amorphous SiO2 surface bearing 4.1 OH groups per nm², reaction O-H* + Si(nPr)Cl3 → O-Si(nPr)Cl2* + HCl (Si(nPr)Cl3 = trichloro(propyl)silane), A = 1.45 nm² per cell by r2SCAN+rVV10 (remark: this method missed its lab check on barriers; one patch of a glass that a learned potential made; the slab has a lower form) → activation barrier (from the adsorbed state) 1.28 eV, transition-state energy (relative to the separated reactants) 0.46 eV
NH2/NH-terminated amorphous Si3N4 (4.3 NH2/nm², 4.3 NH/nm²), reaction N-H* + WF6 → N-WF5* + HF at a full inhibitor layer of acetylacetone (enol) (bound by Hacac + NH2* → C5H7O2* + NH3; 3.4 per nm²), A = 1.16 nm² per cell by rev-vdW-DF2//r2SCAN+rVV10 (remark: not checked against measurements; a structure isn't fully relaxed; from a constrained structure, not a true saddle; its edge-sharing tetrahedra may be unusually reactive; its electronic state is in doubt; one patch of a glass that a learned potential made; the slab has a lower form) → activation barrier (from the adsorbed state) 3.82 eV
fluorinated α-Al2O3(0001) with 10.2 F/nm², ligand transfer F* + SiCl2(CH3)2 → Cl* + SiFCl(CH3)2, which hands Cl to a top Al atom (originally bonded to 2 O and 2 F), surface area of 1.37 nm² per cell by r2SCAN+rVV10 (remark: this method missed its lab check on barriers; the starting site has a lower form) → activation barrier (from the adsorbed state) 0.53 eV, transition-state energy (relative to the separated reactants) -0.15 eV, reverse barrier (from the adsorbed products) 0.59 eV, overall barrier (largest rise from any state to a later one, desorption included) 0.53 eV
hydroxylated monoclinic HfO2(001) with 7.6×10¹⁴ cm⁻² bridging OH groups, reaction O-H* + O-Hf(NMe2)3* → (O)2Hf(NMe2)2* + HNMe2 (later ligand exchange; following O-H* + Hf(NMe2)4 → O-Hf(NMe2)3* + HNMe2; the grafted Hf is bonded to two O and one OH of the surface), A = 1.06 nm² per surface cell by rev-vdW-DF2//r2SCAN+rVV10 (remark: r2SCAN+rVV10 missed its lab check on barriers) → activation barrier 0.44 eV, reverse barrier (from the adsorbed products) 1.15 eV, overall barrier (largest rise from any state to a later one, desorption included) 1.13 eV
Si(001) 2×1 surface with the first layer replaced by Ge, without co-adsorbates, reaction Si2H5* → SiH2* + SiH3* (decomposition of an adsorbed fragment; the group's SiH3 moves to a surface Ge atom that is three or more bonds from its site, and its Si atom bonds to a surface Ge atom that is two bonds from its site) at the two atoms of one dimer (Ge-Si2H5 and Ge-H), A = 2.36 nm² per surface cell by r2SCAN+rVV10 (remark: this method missed its lab check on barriers; a lower path may exist; a state with two lone dangling bonds may have a lower, spin-polarized form) → activation barrier 2.24 eV, reverse barrier 2.13 eV
dimer-reconstructed Si(100)-(2×1) surface with each dimer atom capped by one Cl, etch step (*Ge)2SiCl2 + Cl2(g) → (*Ge)SiCl3 + *GeCl (Cl2 breaking the Si-Ge back bond; once the site has reacted with 1 Cl2; Ge in place of two of the site's Si neighbours), surface area of 1.18 nm² per cell by ωB97M-V//r2SCAN+rVV10 with a CCSD(T) cluster correction (remark: r2SCAN+rVV10 missed its lab check on barriers; a lower path may exist; includes the strain of a crowded layer) → activation barrier (from the adsorbed state) 0.62 eV, transition-state energy (relative to the separated reactants) 0.44 eV, reverse barrier 2.94 eV, overall barrier (largest rise from any state to a later one) 0.62 eV
otherwise H-covered Ge(001)-2×1, reaction SiH2Cl* + H* → SiH2* + HCl(g) (elimination from an adsorbed fragment; the group's Cl leaves with the other site's H) at neighbouring atoms of two dimers in one row (Ge-SiH2Cl and Ge-H), 2.56 nm² cell by HSE06-D3(BJ)//r2SCAN+rVV10 (remark: not checked against measurements) → activation barrier (from the start of the path) 2.63 eV
bare GaN(0001)-2×2 surface with Ga adatoms, reaction H2(g) → H* + H* (dissociative adsorption; H goes to the Ga adatom and H to the Ga rest atom) at an adatom and the nearest rest atom (bare Ga and bare Ga), A = 1.05 nm² per surface cell by r2SCAN+rVV10 (remark: this method missed its lab check on barriers) → activation barrier (from the adsorbed state) 0.32 eV, transition-state energy (relative to the separated reactants) 0.11 eV, reverse barrier 1.39 eV, overall barrier (largest rise from any state to a later one) 0.32 eV
bare W(110), reaction C4H11OSi* + H2O → SiMe3(OMe) + OH* at a full inhibitor layer of methoxytrimethylsilane (bound by SiMe3(OMe) → SiC4H11O* + ½ H2; 2.7 per nm²), 1.48 nm² cell by rev-vdW-DF2//r2SCAN+rVV10 (remark: r2SCAN+rVV10 missed its lab check on layers' densities and losses; some of the layer's molecules broke further as it was packed) → activation barrier (from the adsorbed state) 0.59 eV, transition-state energy (relative to the separated reactants) 0.24 eV, reaction energy (from the separated reactants to the adsorbed products) -0.89 eV, reaction energy (from the separated reactants to the separated products) -0.49 eV, desorption energy of the gaseous product 0.40 eV
Al(111) with 3.6 Br/nm² on the terrace, etch step *AlBr + *Br → AlBr2(g) (the Al is an adatom, and takes Br from the terrace), surface area of 1.10 nm² per cell by r2SCAN+rVV10 (remark: not checked against measurements; another form of the site takes a further ligand with no barrier; the saddle may be that of another motion) → activation barrier (from the start of the path) 0.08 eV, reverse barrier (from the adsorbed products) 0.45 eV
hydrogen-covered (000-1) face of 4H-SiC with bilayer-high surface steps, reaction H* + H* → H2(g) (recombinative desorption) at two neighbouring atoms of a step's edge (Si-H and Si-H), A = 2.62 nm² per surface cell by HSE06-D3(BJ)//r2SCAN+rVV10 (remark: r2SCAN+rVV10 missed its lab check on barriers; a spin crossing wasn't calculated) → activation barrier 3.29 eV, reverse barrier (from the adsorbed products) 0.04 eV, overall barrier (largest rise from any state to a later one, desorption included) 3.32 eV
clean Ru(0001), reaction MoCl5 → MoCl4* + Cl* at a full inhibitor layer of 3-hexyne (bound by hexyne → C6H9* + ½ H2; 3.2 per nm²), less one molecule per cell,, A = 1.57 nm² per cell by rev-vdW-DF2//r2SCAN+rVV10 (remark: not checked against measurements; an unconfirmed saddle; its electronic state is in doubt) → activation barrier (from the adsorbed state) 0.49 eV